- PdP$_{4}$F$_{12}$ (111) (No. 217): r2SCAN+rVV10 surface energy 0.12 J/m2